First-principles data

Crystal; Space group; Theory; r2SCAN band gap without spin-orbit coupling [eV]
CsAgCeCl6; P-31c; r²SCAN; 0.79
SrGa₂P₂; R3̄m; r²SCAN; 0.30